Computed values

| Formula | Symmetry | Case | experiment | Functional | Remark | Result |
|---|---|---|---|---|---|---|
| adsorbed Ti atom (Ti_ad) on free-standing monolayer 1T-PtS$_2$ | - | - | - | rev-vdW-DF2 | the same atoms are lower as another defect; such values missed their lab check | transition level above valence band (+2/0) -0.34 eV; transition level below conduction band (+2/0) 2.10 eV; transition level relative to the vacuum level (+2/0) -6.90 eV |
| monoclinic hafnium oxide | P2$_1$/c | Rh substitutional on Hf, total magnetic moment 0 μB for q = -3 and 1 μB for q = -4, metastable configuration at q = -3 | - | HISS | one charge is never the lowest (negative U); this method missed its lab check | transition level above valence band (-3/-4) 5.50 eV; transition level below conduction band (-3/-4) 1.07 eV |
| wurtzite aluminum nitride | - | Tc substitutional on Al, lowest-energy configuration for each charge state | - | DD-r2SCAN | not checked against measurements | transition level above valence band (+1/0) 3.36 eV; pressure coefficient of the transition level's height above the valence band (+1/0) 4 meV/GPa; pressure coefficient of the transition level's depth below the conduction band (+1/0) 40 meV/GPa |
| zinc-blende GeSi | F$\bar{4}$3m | Na substitutional on Si | - | G0W0@r2SCAN + r2SCAN relaxation energies | not converged with the cell's size; not checked against measurements | transition level above valence band (0/-2) 0.90 eV |
| adsorbed Ti atom (Ti_ad) on free-standing monolayer 1T-HfS$_2$ | - | - | - | HSE06 | a charge is only barely stable; such values missed their lab check | transition level above valence band (-1/-2) 2.45 eV; transition level below conduction band (-1/-2) -0.27 eV; transition level relative to the vacuum level (-1/-2) -4.61 eV |
| alpha-Al2O3 | R-3c | interstitial B | - | HSE06 | a lower state may be missing; the host's gap may be too narrow; this method missed its lab check | transition level above valence band (+3/+1) 5.13 eV; transition level below conduction band (+3/+1) 2.98 eV |
| 4H-silicon carbide | P6$_3$mc | Cr substitutional on Si, lowest-energy configuration for each charge state | SiC (4H, P63mc): defect level below the conduction band 0.18 eV (for Cr, donor) | DD-r2SCAN | its two charges lie on unlike sites or axes; not checked against measurements | transition level above valence band (+1/0) 0.13 eV; pressure coefficient of the transition level's height above the valence band (+1/0) 11 meV/GPa; pressure coefficient of the transition level's depth below the conduction band (+1/0) -8 meV/GPa |
| ceria (CeO$_2$) | Fm$\bar{3}$m | Na substitutional on Ce | - | r2SCAN with HSE06 band edges | r2SCAN misplaces the host's 4f levels; the host's gap may be too narrow; the carriers probably lie mostly on the host's atoms | transition level above valence band (+1/0) 0.74 eV; transition level below conduction band (+1/0) 2.89 eV; transition level above valence band (0/-3) 1.36 eV; transition level below conduction band (0/-3) 2.27 eV |
| silicon carbodiimide nitride | Aea2 | B substitutional on C | - | DD-RSH-CAM | a lower state may be missing; this method missed its lab check | transition level above valence band (+1/0) 0.63 eV; transition level below conduction band (+1/0) 6.84 eV; transition level above valence band (0/-1) 2.59 eV; transition level below conduction band (0/-1) 4.88 eV |
| monoclinic zirconia | P2$_1$/c | Mn substitutional on Zr, lowest-energy configuration for each charge state | - | HSE06 | not checked against measurements | transition level above valence band (0/-1) 1.92 eV; pressure coefficient of the transition level's height above the valence band (0/-1) 32 meV/GPa; pressure coefficient of the transition level's depth below the conduction band (0/-1) -36 meV/GPa |
| diamond cubic silicon | - | substitutional N, total magnetic moment 1 μB for q = 0 and 0 μB for q = -1 | - | r2SCAN | this method missed its lab check | transition level above valence band (0/-1) 0.69 eV; transition level below conduction band (0/-1) 0.09 eV |
| wurtzite zinc oxide | P6$_3$mc | O vacancy defect, total magnetic moment 1 μB for q = +1 and 0 μB for q = 0 | - | HSE06 | one charge is never the lowest (negative U) | transition level above valence band (+1/0) 1.38 eV; transition level below conduction band (+1/0) 1.17 eV |
| F adatom on free-standing monolayer 2H-MoSe$_2$ | - | - | - | rev-vdW-DF2 | such values missed their lab check | transition level above valence band (+1/0) 0.08 eV; transition level below conduction band (+1/0) 1.41 eV; transition level relative to the vacuum level (+1/0) -5.45 eV; transition level above valence band (0/-1) 0.53 eV; transition level below conduction band (0/-1) 0.96 eV; transition level relative to the vacuum level (0/-1) -5.00 eV |
| a vacancy of S in free-standing monolayer WSSe (Janus 2H) | - | - | - | r2SCAN+rVV10 + SOC | such values missed their lab check | transition level above valence band (0/-1) 1.52 eV; transition level below conduction band (0/-1) 0.06 eV; transition level relative to the vacuum level (0/-1) -3.91 eV |
| amorphous La$_2$O$_3$ with one added Mo atom | - | mean of per-cell minimum-energy sites | - | r2SCAN | not checked against measurements; a learned potential made the glass; charge or spin leaves the guest in some cells | transition level above valence band (+3/+1) 2.88 eV |
| adsorbed Al atom (Al_ad) on free-standing monolayer 1T-PtSe$_2$ | - | - | - | HSE06 | the same atoms are lower as another defect; such values missed their lab check | transition level above valence band (+2/+1) -0.55 eV; transition level below conduction band (+2/+1) 2.53 eV; transition level relative to the vacuum level (+2/+1) -6.68 eV |
| N_Zr substitutional defect in freestanding single-layer β-ZrNCl | - | - | - | HSE06 | one charge is never the lowest in HSE06 (negative U); such values missed their lab check | transition level above valence band (+1/0) 1.89 eV; transition level below conduction band (+1/0) 1.00 eV; transition level relative to the vacuum level (+1/0) -5.54 eV; transition level above valence band (0/-1) 1.35 eV; transition level below conduction band (0/-1) 1.54 eV; transition level relative to the vacuum level (0/-1) -6.08 eV |
| wurtzite GaN | P63mc | Sn on Ga's site next to a vacancy of Ga, net spin 2 μB at charge 0 and 1 μB at charge -1 | - | HSE06 | - | transition level above valence band (0/-1) 1.53 eV; transition level below conduction band (0/-1) 1.69 eV |
| disilicon dinitride oxide | Cmc2$_1$ | interstitial Ru atom | - | HSE06 | a lower state may be missing; less sure for a partly filled d or f shell; a charge may not be stable; the carriers may be the host's own; the host's gap may be too narrow; this method missed its lab check | transition level above valence band (-2/-3) 6.50 eV; transition level below conduction band (-2/-3) 0.09 eV |
| boron nitride | F$\bar{4}$3m | interstitial W atom | - | DD-RSH-CAM | a lower state may be missing; not converged with the cell's size; spin-orbit coupling matters here, and is left out; less sure for a partly filled d or f shell; this method missed its lab check | transition level above valence band (0/-2) 5.93 eV; transition level below conduction band (0/-2) 0.61 eV |
| Ag_W defect in a free-standing 2H-WSe$_2$ monolayer | - | - | - | dielectric-dependent range-separated hybrid r2SCAN | such values missed their lab check | transition level above valence band (+1/0) 0.54 eV; transition level below conduction band (+1/0) 2.03 eV; transition level relative to the vacuum level (+1/0) -5.22 eV; transition level above valence band (0/-1) 1.48 eV; transition level below conduction band (0/-1) 1.10 eV; transition level relative to the vacuum level (0/-1) -4.29 eV |
| magnesium oxide | Fm$\bar{3}$m | P substitutional on O, total magnetic moment 2 μB for q = +1 and 1 μB for q = 0 | - | DD-r2SCAN | - | transition level above valence band (+1/0) 3.18 eV; transition level below conduction band (+1/0) 5.45 eV |
| alpha-quartz silica | - | As substitutional on Si paired with an interstitial H atom, total magnetic moment 0 μB for q = 0 and 1 μB for q = -1 | - | r2SCAN | it has rearranged away from the named sites; one charge is never the lowest (negative U); this method missed its lab check | transition level above valence band (0/-1) 6.14 eV; transition level below conduction band (0/-1) 0.46 eV |
| S on Zr's site in free-standing monolayer 1T-ZrS2 | - | - | - | dielectric-dependent range-separated hybrid r2SCAN | one charge is never the lowest in HSE06 (negative U); an unsure charge correction; such values missed their lab check | transition level above valence band (+2/+1) 0.99 eV; transition level below conduction band (+2/+1) 1.86 eV; transition level relative to the vacuum level (+2/+1) -6.51 eV |